Calculated properties

According to BEEF-vdW (Quantum ESPRESSO, free layers: 2, k points: 12, layers: 4), O adsorbed on monolayer Ni on Cu(111) under -1% strain has an O chemisorption energy at 1/4 ML of -2.33 eV.

At the r²SCAN (VASP, four layers) level, oxygen on a monolayer of Pd on Os(0001) shows an O chemisorption energy at 1/4 ML of -0.94 eV, an adsorption energy E_ads of the O added between 1/4 and 1/2 ML of -0.42 eV and an E_ads(O) from 1/2 to 1 ML of 0.92 eV.

According to BEEF-vdW (VASP, free layers: 2, k points: 12, layers: 4), an oxygen adlayer on a Tc(0001) slab strained by +9% has an O chemisorption energy at 1/4 ML of -3.89 eV, an adsorption energy E_ads of the O added between 1/4 and 1/2 ML of -3.47 eV and an E_ads(O) from 1/2 to 1 ML of -2.83 eV.

According to r²SCAN (our DFT code, free layers: 2, layers: 4), O adsorbed on a Cu/Rh/Cu(111) sandwich structure strained by +2.7% has an O chemisorption energy at 1/4 ML of -2.14 eV and an adsorption energy E_ads of the O added between 1/4 and 1/2 ML of -0.72 eV.

At the r²SCAN (our DFT code, free layers: 2, k points: 12, layers: 4) level, oxygen on two atomic layers of rhodium supported on the (0001) face of osmium shows an O chemisorption energy at 1/4 ML of -2.42 eV and an adsorption energy E_ads of the O added between 1/4 and 1/2 ML of -1.73 eV.

At the the mean of r²SCAN and BEEF-vdW level, oxygen chemisorbed on a one-atom-thick osmium overlayer on iridium on the (111) face of platinum at +8.95 percent strain (remark: a layer is far from its own lattice) shows an O chemisorption energy at 1/4 ML of -3.72 eV, a surface-normal vibrational wavenumber of O at 1/4 ML of 339 1/cm and an energy of interchanging the first and second layers of the O-covered surface of -0.095 eV/atom.

At the the mean of r²SCAN and BEEF-vdW level, O adsorbed on monolayer Tc on Re(0001) shows an O chemisorption energy at 1/4 ML of -3.70 eV, an adsorption energy E_ads of the O added between 1/4 and 1/2 ML of -3.40 eV and an energy of interchanging the first and second layers of the O-covered surface of 0.20 eV/atom.

According to r²SCAN (VASP, four layers), oxygen chemisorbed on a one-atom-thick rhenium overlayer on iridium on the (111) face of palladium at -3.3 percent strain has an O chemisorption energy at 1/4 ML of -3.28 eV and an adsorption energy E_ads of the O added between 1/4 and 1/2 ML of -3.23 eV.

At the BEEF-vdW (Quantum ESPRESSO) level, O adsorbed on monolayer Pd on Ru(0001) under -1.3% strain shows an O chemisorption energy at 1/4 ML of -0.66 eV.

According to the mean of r²SCAN and BEEF-vdW, oxygen on Mo(110) at +1.6% strain has an O chemisorption energy at 1/4 ML of -4.30 eV, a surface-normal vibrational wavenumber of O at 1/4 ML of 474 1/cm and an energy of interchanging the first and second layers of the O-covered surface of 0.00 eV/atom.

According to r²SCAN (VASP, free layers: 2, k points: 12, layers: 4), an oxygen adlayer on a Ru(0001) slab strained by +1% has an O chemisorption energy at 1/4 ML of -3.10 eV and an adsorption energy E_ads of the O added between 1/4 and 1/2 ML of -2.43 eV.

At the the mean of r²SCAN and BEEF-vdW level, O/Pd(1 ML)/Os/Ru(0001) shows an O chemisorption energy at 1/4 ML of -0.81 eV, an adsorption energy E_ads of the O added between 1/4 and 1/2 ML of -0.13 eV, an E_ads(O) from 1/2 to 1 ML of 1.17 eV, a work function shift at 1/4 ML coverage of 1.07 eV, a surface-normal vibrational wavenumber of O at 1/4 ML of 456 1/cm and an energy of interchanging the first and second layers of the O-covered surface of 0.035 eV/atom.

At the the mean of r²SCAN and BEEF-vdW level, oxygen on a monolayer of Ru on Pt(111) at -3% strain shows an O chemisorption energy at 1/4 ML of -2.88 eV and an energy of interchanging the first and second layers of the O-covered surface of 0.50 eV/atom.

At the the mean of r²SCAN and BEEF-vdW level, O adsorbed on monolayer Pd on Tc(0001) under +1% strain shows an O chemisorption energy at 1/4 ML of -0.87 eV and an energy of interchanging the first and second layers of the O-covered surface of -0.60 eV/atom.

According to the mean of r²SCAN and BEEF-vdW, oxygen on Ir(111) at +2% strain has an O chemisorption energy at 1/4 ML of -1.75 eV, an adsorption energy E_ads of the O added between 1/4 and 1/2 ML of -1.39 eV, an E_ads(O) from 1/2 to 1 ML of -0.65 eV, a work function shift at 1/4 ML coverage of 0.13 eV, a surface-normal vibrational wavenumber of O at 1/4 ML of 457 1/cm and an energy of interchanging the first and second layers of the O-covered surface of 0.00 eV/atom.

According to the mean of r²SCAN and BEEF-vdW, oxygen adsorbed on an Ir bilayer on Os(0001) at a strain of -5% has an O chemisorption energy at 1/4 ML of -1.50 eV, a surface-normal vibrational wavenumber of O at 1/4 ML of 555 1/cm and an energy of interchanging the first and second layers of the O-covered surface of 0.00 eV/atom.

According to HSE06 (our DFT code, free layers: 2, layers: 4), an oxygen adlayer on a Pd(111) slab strained by +10% has an O chemisorption energy at 1/4 ML of -1.04 eV and a work function shift at 1/4 ML coverage of 0.71 eV.

At the the mean of r²SCAN and BEEF-vdW level, oxygen on a monolayer of Re on Os on Re(0001) at -1% strain shows an O chemisorption energy at 1/4 ML of -3.48 eV, a surface-normal vibrational wavenumber of O at 1/4 ML of 547 1/cm and an energy of interchanging the first and second layers of the O-covered surface of 0.35 eV/atom.

According to the mean of r²SCAN and BEEF-vdW, oxygen adsorbed on a Pt bilayer on Pd(111) at a strain of +1% has an O chemisorption energy at 1/4 ML of -1.16 eV, an adsorption energy E_ads of the O added between 1/4 and 1/2 ML of -0.59 eV, an E_ads(O) from 1/2 to 1 ML of 0.49 eV, a work function shift at 1/4 ML coverage of 0.16 eV, a surface-normal vibrational wavenumber of O at 1/4 ML of 463 1/cm and an energy of interchanging the first and second layers of the O-covered surface of 0.00 eV/atom.

At the BEEF-vdW (VASP, free layers: 2, k points: 12, layers: 4, spin orbit: False) level, an oxygen adlayer on a Th(111) slab strained by -3% shows an O chemisorption energy at 1/4 ML of -5.12 eV.

At the HSE06 (our DFT code, free layers: 3, k points: 12, layers: 6) level, O adsorbed on monolayer Mo on Tc(0001) shows an O chemisorption energy at 1/4 ML of -4.49 eV and a work function shift at 1/4 ML coverage of 0.04 eV.

According to the mean of r²SCAN and BEEF-vdW, oxygen on a monolayer of Re on Ag on Re(0001) has an O chemisorption energy at 1/4 ML of -3.57 eV, a surface-normal vibrational wavenumber of O at 1/4 ML of 496 1/cm and an energy of interchanging the first and second layers of the O-covered surface of 0.25 eV/atom.

At the PET-MAD (a learned potential) level, oxygen on a monolayer of Zn on Os on Re(0001) at +3% strain shows an O chemisorption energy at 1/4 ML of -3.66 eV, an adsorption energy E_ads of the O added between 1/4 and 1/2 ML of -3.37 eV, an E_ads(O) from 1/2 to 1 ML of -1.33 eV and a surface-normal vibrational wavenumber of O at 1/4 ML of 349 1/cm.

According to r²SCAN (VASP, free layers: 3, k points: 12, layers: 7), oxygen on Zr(0001) at +1% strain has an O chemisorption energy at 1/4 ML of -6.33 eV.

At the HSE06 (our DFT code, free layers: 2, k points: 12, layers: 4) level, O/Ir(1 ML)/Pt/Os(0001) shows an O chemisorption energy at 1/4 ML of -2.29 eV and a work function shift at 1/4 ML coverage of 0.27 eV.

At the r²SCAN (VASP, free layers: 2, k points: 12, layers: 4) level, an oxygen adlayer on a Re(0001) slab strained by +2% shows an O chemisorption energy at 1/4 ML of -3.87 eV and an adsorption energy E_ads of the O added between 1/4 and 1/2 ML of -3.73 eV.

According to RPA (VASP, free layers: 2, k points: 16, layers: 4), oxygen on a monolayer of Al on Ag on Au(111) has an O chemisorption energy at 1/4 ML of -4.37 eV.

According to BEEF-vdW (VASP, free layers: 2, k points: 12, layers: 4, spin orbit: False), O/Pt/Ag/Pt(111) has an O chemisorption energy at 1/4 ML of -0.89 eV and a surface-normal vibrational wavenumber of O at 1/4 ML of 440 1/cm.

At the BEEF-vdW (VASP, free layers: 2, k points: 12, layers: 4) level, oxygen on a monolayer of Mo on Au(111) shows an O chemisorption energy at 1/4 ML of -4.58 eV and an adsorption energy E_ads of the O added between 1/4 and 1/2 ML of -4.46 eV.

According to BEEF-vdW (Quantum ESPRESSO, free layers: 2, k points: 12, layers: 4), an oxygen adlayer on a Nb(110) slab strained by -2% has an O chemisorption energy at 1/4 ML of -4.51 eV and a work function shift at 1/4 ML coverage of 0.06 eV.

According to BEEF-vdW (VASP, free layers: 2, layers: 4), oxygen on a monolayer of Co on Cu(111) has an O chemisorption energy at 1/4 ML of -2.90 eV and a surface-normal vibrational wavenumber of O at 1/4 ML of 433 1/cm.

At the the mean of r²SCAN and BEEF-vdW level, oxygen chemisorbed on a one-atom-thick rhodium overlayer on ruthenium on the (0001) face of osmium at +1.6 percent strain shows an O chemisorption energy at 1/4 ML of -1.98 eV, an adsorption energy E_ads of the O added between 1/4 and 1/2 ML of -1.38 eV and an energy of interchanging the first and second layers of the O-covered surface of 0.006 eV/atom.